Crystal  Space group  Case  Method  Remark  Result
gas-phase reaction TiCp2Cl2 + NH3 → TiCpCl2(NH2) + CpH  -  -  r2SCAN-D4//PBE0-D3(BJ)  not checked against measurements; the barrier from the reactants' complex may be much higher  one-step activation enthalpy at 298 K relative to the separated reactants 87.6 kJ mol⁻¹
alpha-Ga2O3  No. 167  at 300 K within the relaxation time approximation  r2SCAN + Boltzmann transport (3- and 4-phonon and isotope scattering)  -  phonon mean free path at 10% cumulative thermal conductivity 3.8 nm; phonon mean free path at 50% cumulative thermal conductivity 69 nm; phonon mean free path at 90% cumulative thermal conductivity 590 nm